Calculated properties

We ran SevenNet-l3i5 (machine-learned potential) on Rh2NiAl4 [R-3m] ((0001) in-plane biaxial strain of -1.5%) and found that its E(ε) − E(0) is 4.246 meV atom⁻¹ and its average in-plane stress (tensile positive) is -3.172 GPa.
We ran PET-OMat-S+D3(BJ) (machine-learned potential) on C24H18N6 [P-1] (+2.4% biaxial strain in the (010) plane) and found that its E(ε) − E(0) is 0.721 meV atom⁻¹ and its average in-plane stress (tensile positive) is 0.265 GPa.
When stannite Cu2ZnGeSe4 [I-42m] ((100) in-plane biaxial strain of +2%) is calculated with OFR2, the E(ε) − E(0) is 3.432 meV atom⁻¹ and the average in-plane stress (tensile positive) is 1.502 GPa.
When zinc-blende BeS [F-43m] ((111) in-plane biaxial strain of +0.75%) is calculated with WC, the E(ε) − E(0) is 0.972 meV atom⁻¹, the average in-plane stress (tensile positive) is 1.688 GPa and the directionally averaged hole effective mass (harmonic mean) is 0.482 m0.
We ran rev-vdW-DF2 on In5Ga3Se8 [P3m1] ([11-20] axis strained by +2%, remaining dimensions unchanged) and found that its E(ε) − E(0) is 2.210 meV atom⁻¹ and its stress along the uniaxial loading direction (positive for tension) is 1.292 GPa.
When Ba3Mg4Zn2Sb6 [P31m] (uniaxially strained by -2.4% along [11-20]) is calculated with PET-MAD-S 1.6 (machine-learned potential), the E(ε) − E(0) is 3.567 meV atom⁻¹ and the stress along the uniaxial loading direction (positive for tension) is -1.515 GPa.
We ran DFT-r2SCAN on BaMgAu [P-62m] (uniaxially strained by -1.5% along [11-20]) and found that its E(ε) − E(0) is -2.371 meV atom⁻¹ and its stress along the uniaxial loading direction (positive for tension) is -0.136 GPa.
We ran DFT-PBEsol on Sn2Ge3SSe4 [R3m] ((10-10) in-plane biaxial strain of -1.2%) and found that its E(ε) − E(0) is 1.409 meV atom⁻¹ and its average in-plane stress (tensile positive) is -0.681 GPa.